Simulation summary

## Zr2Ta3Rh intermetallic [P6_3/mmc]
r2SCAN results
NN Ta–Rh separation: 2.70 Å
NN Zr–Ta separation: 3.09 Å

## Zn4P6Se18 [C2/m]
HSE06 results
calculated minimum vertical gap between the valence and conduction bands: 1.82 eV
calculated SOC-corrected band gap: 1.73 eV

## Mn2ZrSnO6 (manganese zirconium tin oxide) [R3]
r2SCAN with spin–orbit coupling results
magnetocrystalline anisotropy constant: -0.059 MJ/m³
magnetic anisotropy ΔE: -0.022 meV per magnetic atom

## KMnSn3O8 [Cm]
r2SCAN+U results
E_hull: 27 meV/atom
calculated density: 5.61 g/cc
formation enthalpy with spin-orbit coupling: -1.951 eV/atom

## TiNbSn intermetallic [P6_3/mmc]
r2SCAN results
CIE L*: 78
a*: 0.00
b* value: 1
C*ab: 1

## Ti2Ni2Rh [P4/mbm]
r2SCAN results
partial DOS of Ti 3d states at EF per eV and Ti atom: 1.36
partial DOS of Ni 3d states at EF per eV and Ni atom: 0.39
partial DOS of Rh 4d states at EF per eV and Rh atom: 0.46

## Ba4AuSe3 [Pm-3m]
r2SCAN+rVV10 results
Ba 5p orbital occupancy per atom: 6.0
centre of gravity of the occupied Ba 5p states with respect to the Fermi energy: -14.32 eV
Au 5d orbital occupancy per atom: 9.9
centre of gravity of the occupied Au 5d states with respect to the Fermi energy: -4.98 eV
Se 4p orbital occupancy per atom: 5.5
centre of gravity of the occupied Se 4p states with respect to the Fermi energy: -3.19 eV

## Au2Ag2ZrMg2Sc [P-4m2]
r2SCAN results
width of the hyperbolic region: 0.00 eV
avg. Im ε_inter for λ from 800 to 2500 nm: 33